Computed values

substrate-free ZrO2 film with a thickness of 8 cation layers, cut parallel to the (011) plane of the polar Pca21 crystal, c is the polar axis, NH on O sites at 1 per 38 Å² on each surface, faces assigned from the as-cleaved polarization / one-shot HSE06 on r²SCAN+rVV10 orbitals and geometries (remark: not checked against measurements; the film left that phase as it relaxed, and what it became depends on the search) / excess energy normalised to surface area, averaged over both sides, taking the crystal and free NH3 and H2O at 0 K as zero 1.667 J/m2 / relative energy ΔE with the bulk m-phase (P21/c) and isolated NH3 and H2O at 0 K as reference states 554.3 meV per cation